According to r2SCAN meta-GGA, Ca₂PF [Pmmn] has an incompressibility of 60 GPa.

According to r²SCAN+rVV10, Sm₂Te₅ [Cmcm] has an incompressibility of 50 GPa.

According to r2SCAN meta-GGA, Gd3Ga5O12 [Ia-3d] has an incompressibility of 173 GPa. When it is measured, the bulk modulus is 171.9 GPa (garnet, single crystal, 298 K, Hill average of single-crystal constants, adiabatic, ultrasonic pulse).

According to r2SCAN meta-GGA, LiCuIn₂Te₄ [I4̄] has an incompressibility of 36 GPa.

According to r2SCAN meta-GGA, CaYZn10 [Pmmm] has an incompressibility of 82 GPa.

At the r2SCAN meta-GGA level, Be₁₅CrO₁₆ [Cm] shows an incompressibility of 213 GPa.

According to r2SCAN meta-GGA, LiRu₃Al₄ [Im3̄m] has an incompressibility of 179 GPa.

According to r²SCAN+rVV10, K2CdGeS4 [I-42m] has an incompressibility of 31 GPa.

At the r2SCAN meta-GGA level, FeCo4 [I4/m] shows an incompressibility of 204 GPa.

According to r2SCAN meta-GGA, Ca₈Nb₇O₁₉(AsO₇)(O₂)₃ [P1] has an incompressibility of 100 GPa.

According to r2SCAN meta-GGA, Y₄As₃ [R3̄m] has an incompressibility of 65 GPa.

At the r2SCAN meta-GGA level, NaRu₂GeN [Cmcm] shows an incompressibility of 139 GPa.

At the r2SCAN meta-GGA level, ordered CuIn₀.₅Al₀.₅Te₂ [I4̄] shows an incompressibility of 52 GPa.

According to r2SCAN meta-GGA, Mn₆Ga₂C [P4/mmm] has an incompressibility of 100 GPa.

At the r2SCAN meta-GGA level, hexagonal zirconium(II) oxide shows an incompressibility of 211 GPa.

At the r²SCAN+rVV10 level, SrZn₂O₃ [Cmc2₁] shows an incompressibility of 116 GPa.